Ca3Pt7Zn2 (C2/m), neutral Zn vacancy, supercell size: 36 atoms by r2SCAN -> density of states within about 0.4 eV of the Fermi level 0.484 states/eV per atom
G-phase Ti6Co7Al16, neutral Co on the Ti site, supercell size: 29 atoms by r2SCAN -> density of states within about 0.4 eV of the Fermi level 0.490 states/eV per atom